* TiRuAl6 in P4/mmm: PET-OMAD-S (machine-learned potential) elastic stiffness coefficient c44 82.85 GPa, Hill-averaged Poisson ratio 0.303, polycrystalline longitudinal sound velocity 6.462 km/s, speed of sound (shear waves, polycrystal) 3.438 km/s, Θ_D (elastic) 466.1 K
* bismuth niobate (BiNbO4) in Cmc2_1, +1% biaxial strain parallel to (001): HSE06 calculated band-gap energy 3.57 eV [measured: unstrained BiNbO4 (phase not stated): band gap 2.6 eV]